Simulation summary

methyl-functionalized amorphous SiO$_2$ (model of SiOCH) with 2.8 Si-CH$_3$/nm² and 1.4 OH/nm², tetrakis(dimethylamido)hafnium adsorbed on a full inhibitor layer of butylphosphonic acid (bound by BuPO3H2 + OH* → PC4H10O3* + H2O; 0.7 per nm²), surface cell area 1.45 nm² | r²SCAN+rVV10 (remark: not checked against measurements; one patch of a glass that a learned potential made; the slab may have a lower form) | molecular E$_{ads}$, negative for exothermic adsorption: -0.78 eV
bare Cu(111), tricarbonyl(trimethylenemethane)ruthenium adsorbed on a full inhibitor layer of acetylacetone (enol) (bound by Hacac → C5H7O2* + ½ H2; 2.7 per nm²), 1.48 nm² cell | r²SCAN+rVV10 (remark: not checked against measurements; it binds more strongly between the inhibitors) | molecular E$_{ads}$, negative for exothermic adsorption: -0.40 eV
a-Al$_2$O$_3$ (7.2 OH/nm²), Mo(CO)6 adsorbed on a full inhibitor layer of acetylacetone (enol) (bound by Hacac + OH* → C5H7O2* + H2O; 3.6 per nm²), surface cell area 1.11 nm² | ωB97M-V//r²SCAN+rVV10 (remark: not checked against measurements; one patch of a glass that a learned potential made; the slab has a lower form) | molecular E$_{ads}$, negative for exothermic adsorption: -0.53 eV
bare TiN(100), HfCl4 adsorbed on a full inhibitor layer of acetylacetone (enol) (bound by Hacac → C5H7O2* + ½ H2; 3.4 per nm²), 1.78 nm² cell | rev-vdW-DF2//r²SCAN+rVV10 (remark: not checked against measurements) | molecular E$_{ads}$, negative for exothermic adsorption: -0.33 eV
bare W(110), Mo(CO)6 adsorbed on a full inhibitor layer of butyl(dimethylamino)dimethylsilane (bound by SiMe2(nBu)(NMe2) → SiC8H20N* + ½ H2; 2.0 per nm²), less one molecule per cell,, 1.48 nm² cell | rev-vdW-DF2//r²SCAN+rVV10 (remark: not checked against measurements; its electronic state is in doubt) | molecular E$_{ads}$, negative for exothermic adsorption: -0.49 eV
amorphous WO$_3$ with 4.1 × 10¹⁴ OH/cm² (model of W native oxide), MoO2Cl2 adsorbed on a full inhibitor layer of butanethiol (bound by BuSH + OH* → C4H9S* + H2O; 4.1 per nm²), less one molecule per cell,, surface cell area 1.46 nm² | r²SCAN+rVV10 (remark: not checked against measurements; includes a rearrangement of the surface; one patch of a glass that a learned potential made) | molecular E$_{ads}$, negative for exothermic adsorption: -0.89 eV
amorphous Si3N4 with 4.3 NH2 and 4.3 NH per nm², carrying the product of N-H* + Mo(NtBu)2(NMe2)2 → N-Mo(NtBu)2(NMe2)* + HNMe2, H2 adsorbed, surface cell area 2.33 nm² | HSE06-D3(BJ)//r²SCAN+rVV10 (remark: not checked against measurements; one patch of a glass that a learned potential made; the slab has a lower form) | molecular E$_{ads}$, negative for exothermic adsorption: -0.11 eV
bare Co(0001), HfCl4 adsorbed on a full inhibitor layer of (dimethylamino)trimethylsilane (bound by SiMe3(NMe2) → SiC5H14N* + ½ H2; 2.0 per nm²), 1.47 nm² cell | r²SCAN+rVV10 (remark: not checked against measurements; it binds more strongly between the inhibitors) | molecular E$_{ads}$, negative for exothermic adsorption: -0.63 eV
bare Ru(0001), acetylacetone (enol) adsorbed, 1.01 nm² cell | optB88-vdW//r²SCAN+rVV10 (remark: not checked against measurements) | molecular E$_{ads}$, negative for exothermic adsorption: -1.52 eV
a-HfO$_2$ (6.7 OH/nm²), tetrakis(ethylmethylamido)hafnium adsorbed on a full inhibitor layer of butylphosphonic acid (bound by BuPO3H2 + OH* → PC4H10O3* + H2O; 3.3 per nm²), surface cell area 1.19 nm² | HSE06-D3(BJ)//r²SCAN+rVV10 (remark: not checked against measurements; one patch of a glass that a learned potential made) | molecular E$_{ads}$, negative for exothermic adsorption: -0.82 eV
clean (111) facet of Pt, MoO2Cl2 adsorbed, surface cell area 1.07 nm² | RPBE//r²SCAN+rVV10 (remark: not checked against measurements; its electronic state is in doubt; the adsorbed molecule has a nearly broken bond) | molecular E$_{ads}$, negative for exothermic adsorption: 0.47 eV
a-Ta$_2$O$_5$ (4.7 OH/nm²), tricarbonyl(trimethylenemethane)ruthenium adsorbed on a full inhibitor layer of acetic acid (bound by AcOH + OH* → C2H3O2* + H2O; 3.9 per nm²), less one molecule per cell,, surface cell area 1.27 nm² | rev-vdW-DF2//r²SCAN+rVV10 (remark: not checked against measurements; one patch of a glass that a learned potential made; the slab has a lower form) | molecular E$_{ads}$, negative for exothermic adsorption: -1.00 eV
hydrogen-terminated 4H-SiC(0001) surface with one H bonded to each topmost Si, aniline adsorbed, surface cell area 0.98 nm² | rev-vdW-DF2//r²SCAN+rVV10 (remark: not checked against measurements; on the hexagonally stacked one of this polytype's two terraces) | molecular E$_{ads}$, negative for exothermic adsorption: -0.43 eV